Simulation summary

Formula & Case & Method & Remark & Energy of the product relative to the separated reactants [eV] \\
\hline
bare Nb(110) & reaction MoCl5 → MoCl4* + Cl* (dissociative adsorption), 1.23 nm² cell & RPBE//r²SCAN+rVV10 & not checked against measurements; other bonds change too & -6.95 \\